| formula | space group | method | calculated energy band gap [eV] |
|---|---|---|---|
| Ga₂InCa₂GeSi₂O₁₂F | P2₁/m | hybrid DFT (HSE06) | 4.2 |
| WO₂ | R3m | hybrid DFT (HSE06) | 1.6 |
| GaBiTe₂ | R-3m | HSE06+D3 | 0.2 |
| ScIrAl | Cmcm | DFT (r2SCAN) | 0.0 |
| Bi₂RbCs | P2₁2₁2₁ | hybrid DFT (HSE06) | 0.7 |
| WBeSiO₆ | P312 | DFT (r2SCAN) | 2.6 |
| Nb₂Ti₃Cu₂O₁₂ | P2₁/c | hybrid DFT (HSE06) | 1.9 |
| Ga₂MgGeN₄ | Pmn2₁ | hybrid DFT (HSE06) | 3.6 |